First-principles data

Al₄GaW (P6₃22) | r2SCAN | α_sol (flat surface): 45 % | plasmonic quality factor −ε_1/ε_2 at 633 nm: 0.00 | reflectivity at 633 nm: 54 % | luminous transmittance in daylight (10 nm film): 12 %
Nb₅Sb₄ (I4/m) | r2SCAN | α_sol (flat surface): 46 % | plasmonic quality factor −ε_1/ε_2 at 633 nm: 0.00 | reflectivity at 633 nm: 50 % | luminous transmittance in daylight (10 nm film): 25 %
Cs₂Po₆Tl (I4/mmm) | r2SCAN+rVV10 | α_sol (flat surface): 33 % | plasmonic quality factor −ε_1/ε_2 at 633 nm: 5.14 | reflectivity at 633 nm: 70 % | luminous transmittance in daylight (10 nm film): 83 % | reflectance difference between polarizations at 633 nm: 73 points
NbS₄Si (P3̄m1) | r2SCAN | α_sol (flat surface): 70 % | luminous transmittance in daylight (200 nm film): 10 % | median-to-maximum ratio of the plasma frequencies along the three principal axes: 1 | reflectivity at 555 nm: 16 % | plasmonic quality factor −ε_1/ε_2 at 555 nm: 0.00 | reflectance difference between polarizations at 555 nm: 10 points
Pt2ScTe4I (P3m1) | r2SCAN+rVV10 | α_sol (flat surface): 54 % | plasmonic quality factor −ε_1/ε_2 at 633 nm: 0.00 | reflectivity at 633 nm: 47 % | reflectance difference between polarizations at 633 nm: 4 points
BaIr₂P₂ (I4/mmm) | r2SCAN+rVV10 | α_sol (flat surface): 56 % | plasmonic quality factor −ε_1/ε_2 at 633 nm: 0.00 | reflectivity at 633 nm: 39 % | luminous transmittance in daylight (10 nm film): 39 % | reflectance difference between polarizations at 633 nm: 2 points | median-to-maximum ratio of the plasma frequencies along the three principal axes: 1
CInZr₂ MAX phase | r2SCAN+rVV10 | α_sol (flat surface): 48 % | plasmonic quality factor −ε_1/ε_2 at 633 nm: 0.00 | reflectivity at 633 nm: 49 %
PtTe (R3̄m) | r2SCAN+rVV10 | α_sol (flat surface): 37 %
ZrSb3 (Im-3m) | r2SCAN+rVV10 | α_sol (flat surface): 31 % | plasmonic quality factor −ε_1/ε_2 at 532 nm: 0.54 | reflectivity at 532 nm: 62 % | luminous transmittance in daylight (10 nm film): 25 %
C40 niobium disilicide | r2SCAN+rVV10 | α_sol (flat surface): 50 % | plasmonic quality factor −ε_1/ε_2 at 1550 nm: 0.00 | reflectivity at 1550 nm: 43 % | reflectance difference between polarizations at 1550 nm: 8 points
ordered Ta₀.₅Nb₀.₅C (R3̄m) | r2SCAN | α_sol (flat surface): 34 % | plasmonic quality factor −ε_1/ε_2 at 633 nm: 0.67 | reflectivity at 633 nm: 59 % | luminous transmittance in daylight (10 nm film): 45 % | reflectance difference between polarizations at 633 nm: 3 points | median-to-maximum ratio of the plasma frequencies along the three principal axes: 1
B2 PtAl (Pm-3m) | r2SCAN | α_sol (flat surface): 29 % | plasmonic quality factor −ε_1/ε_2 at 633 nm: 0.54 | reflectivity at 633 nm: 51 % | luminous transmittance in daylight (10 nm film): 41 %
MgHgCd (Pnma) | r2SCAN | α_sol (flat surface): 17 % | plasmonic quality factor −ε_1/ε_2 at 250 nm: 3.77 | reflectivity at 250 nm: 82 % | luminous transmittance in daylight (10 nm film): 17 % | reflectance difference between polarizations at 250 nm: 2 points
CsPt₄Si₄ (I4/m) | r2SCAN+rVV10 | α_sol (flat surface): 61 % | plasmonic quality factor −ε_1/ε_2 at 633 nm: 0.00 | reflectivity at 633 nm: 41 % | luminous transmittance in daylight (10 nm film): 31 % | reflectance difference between polarizations at 633 nm: 7 points
Li2Cd2Zn (P4/m) | r2SCAN | α_sol (flat surface): 20 % | plasmonic quality factor −ε_1/ε_2 at 250 nm: 2.10 | reflectivity at 250 nm: 70 % | luminous transmittance in daylight (10 nm film): 19 % | reflectance difference between polarizations at 250 nm: 1 points
Ni2ZnGe (Fm-3m) | r2SCAN | α_sol (flat surface): 41 % | plasmonic quality factor −ε_1/ε_2 at 633 nm: 0.00 | reflectivity at 633 nm: 36 % | luminous transmittance in daylight (10 nm film): 34 % | reflectance difference between polarizations at 633 nm: 0 points | median-to-maximum ratio of the plasma frequencies along the three principal axes: 1
SrPd2Tl2 (I4/mmm) | r2SCAN | α_sol (flat surface): 35 % | plasmonic quality factor −ε_1/ε_2 at 633 nm: 0.78 | reflectivity at 633 nm: 66 % | luminous transmittance in daylight (10 nm film): 44 %
In₉KNi₂ (P6/mmm) | r2SCAN | α_sol (flat surface): 32 % | plasmonic quality factor −ε_1/ε_2 at 633 nm: 0.53 | reflectivity at 633 nm: 69 % | luminous transmittance in daylight (10 nm film): 17 % | reflectance difference between polarizations at 633 nm: 15 points | imaginary part of the interband dielectric function averaged over 800–2500 nm: 50.9
CaMgP₂ (R3̄m) | r2SCAN | α_sol (flat surface): 43 % | plasmonic quality factor −ε_1/ε_2 at 532 nm: 0.03 | reflectivity at 532 nm: 37 % | luminous transmittance in daylight (10 nm film): 71 % | reflectance difference between polarizations at 532 nm: 65 points
BaGe₃ (P6₃/mmc) | r2SCAN | α_sol (flat surface): 47 % | plasmonic quality factor −ε_1/ε_2 at 633 nm: 0.00 | reflectivity at 633 nm: 52 % | luminous transmittance in daylight (10 nm film): 38 % | reflectance difference between polarizations at 633 nm: 36 points | median-to-maximum ratio of the plasma frequencies along the three principal axes: 0.29
Ge₂Y (I4₁/amd) | r2SCAN | α_sol (flat surface): 40 % | plasmonic quality factor −ε_1/ε_2 at 555 nm: 0.16 | reflectivity at 555 nm: 59 % | luminous transmittance in daylight (10 nm film): 20 % | reflectance difference between polarizations at 555 nm: 13 points
SeZr₂ (Pnnm) | r2SCAN | α_sol (flat surface): 45 % | plasmonic quality factor −ε_1/ε_2 at 633 nm: 0.00 | reflectivity at 633 nm: 53 % | luminous transmittance in daylight (10 nm film): 24 % | reflectance difference between polarizations at 633 nm: 6 points | median-to-maximum ratio of the plasma frequencies along the three principal axes: 0.68
Li2AlSi3 (P-4m2) | r2SCAN | α_sol (flat surface): 53 % | plasmonic quality factor −ε_1/ε_2 at 250 nm: 0.95 | reflectivity at 250 nm: 66 % | luminous transmittance in daylight (10 nm film): 31 %
LiMgIn (Pnma) | r2SCAN | α_sol (flat surface): 31 % | plasmonic quality factor −ε_1/ε_2 at 350 nm: 1.85 | reflectivity at 350 nm: 78 % | luminous transmittance in daylight (10 nm film): 11 % | reflectance difference between polarizations at 350 nm: 6 points